Simulation summary

MnWO4 (Cmcm), neutral Mn interstitial, 36-atom cell; HSE06 (remark: not the ground state); computed largest eigenvalue gap in the neighborhood of the Fermi level: 1.541 eV; computed E_gap (HOMO-LUMO): 0.875 eV; total spin magnetic moment of the cell: 33 μ_B; largest local spin magnetic moment μ_spin: 4.396 μ_B
InGa2As3 (Pmm2, no. 25), C_As (site 3 of 4), with 8.33% carbon; r2SCAN; unit-cell edge length a: 4.018 Å; b-axis lattice constant: 12.14 Å; cell length c: 5.748 Å; avg. dopant–NN distance (4 neighbors): 2.060 Å; atomic volume change ΔΩ/Ω0: -4.996 %
Rb2NaRhCl6 (P-3m1, no. 164), (11-20) facet, film thickness 10.4 Å; HSEsol; computed VBM–CBM gap: 3.13 eV
InSb2Se (P-1, no. 2); r2SCAN; E_f: -0.28 eV atom⁻¹
Ti2MnIn (P4/mmm, no. 123), (110) facet, film thickness 6.4 Å; r2SCAN; nearest-neighbor distance averaged over all atoms: 2.601 Å; extent of the slab's atomic coordinates along the surface normal: 4.794 Å; min. internuclear distance: 2.404 Å
Sr4Au2N (I4/mmm, no. 139), (001) facet, film thickness 15.7 Å; HSE06 (remark: doubtful: it includes the strain energy of another functional's geometry); surface formation energy: 0.35 J m⁻²
BaBiS2F (P4/nmm), (100) surface, 8.4 Å film; vdW-DF3-opt1; electron affinity (EA): 4.20 eV
SnSi5C6 (Pmm2, no. 25); r2SCAN; unit-cell edge length a: 3.153 Å; b-axis lattice constant: 9.505 Å; cell length c: 4.466 Å